Computed values

compound, system, method, remark, result
reaction Ni(EtCp)* → Ni(cyclo[C(CHCH3)CHCHCHCH])* + H* on Ni/Si-terminated NiSi(111), -, rev-vdW-DF2, "this method missed its lab check; the barrier may be too low, as DFT didn't follow the whole path", activation barrier from the adsorbed reactant 0.71 eV
transition state of the gas-phase protolysis RuCp2 + HCl → RuCpCl + CpH, singlet PES, ωB97X-D3(BJ), -, H-C distance (forming bond) 1.16 Å; H-C Mayer bond order (forming bond) 0.73
CHCHC(CHC)CHC* + O* -> CCHC(CHC)CHC* + OH* on Co (0001), -, r²SCAN+rVV10//rev-vdW-DF2, the same calculation in rev-vdW-DF2 missed its lab check; its magnetic state may differ from rev-vdW-DF2's, activation barrier from the separately adsorbed reactants 1.22 eV
Co(CH2CHCH2)(CO)2 adsorbed on Co/Si-terminated CoSi(100) precovered with 3.8 CO per nm², 1.56 nm² cell, r²SCAN+rVV10//rev-vdW-DF2, the same calculation in rev-vdW-DF2 missed its lab check on clean surfaces; the energy of spin polarization is rev-vdW-DF2's; an adsorbed state may be short-lived; the slab's lower magnetic state isn't used, "formation energy (against Co(s), CH4(g), H2O(g) and H2(g)) 5.16 eV"
H interstitial near the SiO2/4H-SiC(1-100) interface, "site in a-SiO2 at 5.6 Å from interface no. 2, bound to 1 O in the +1 state and to 1 Si in the -1 state", HSE06, one site in one model, "net spin moment (charge state -1) 0.00 μB; length of the H atom's shortest bond, to Si (charge state -1) 1.491 Å; intrinsic atomic orbital (IAO) charge of the H atom (charge state -1) -0.23 e"
MoCl2* + H* → MoCl* + HCl* on the Mo/N-terminated β-Mo2N(001) surface, -, optB88-vdW//rev-vdW-DF2, this method puts whole depositions too far uphill, reaction energy (each species adsorbed separately) 2.30 eV
amorphous SiO2 with 4.1 OH per nm², "reaction O-H* + MoO2Cl2 → O-MoO2Cl* + HCl at a full inhibitor layer of acetic acid (bound by AcOH + OH* → C2H3O2* + H2O; 3.4 per nm²), less one molecule per cell,, 1.45 nm² cell, gas at 10 Pa", transition-state theory on r²SCAN+rVV10, not checked against measurements; one patch of a glass that a learned potential made; the separated products may be too high; the slab has a lower form; with estimated vibrations, Arrhenius activation energy of desorption of the gaseous product (400 °C) 0.39 eV; log10 of the prefactor of desorption of the gaseous product in s⁻¹ (400 °C) 15.4; log10 of the rate constant of desorption of the gaseous product in s⁻¹ (400 °C) 12.5
amorphous-phase InGaZnO4, "Ga atom (bonded to 4 O; 2.98 Å from the defect) at an O vacancy (charge +2; the missing O was bonded to 1 In, 1 Ga and 1 Zn; nearest metals Ga at 2.1 Å, Zn at 2.1 Å, In at 2.5 Å, Ga at 3.0 Å and Zn at 3.4 Å)", r2SCAN, such values missed their lab check; a learned potential made the glass, quadrupole coupling C_Q of ⁷¹Ga -17.2 MHz; field-gradient asymmetry η 0.89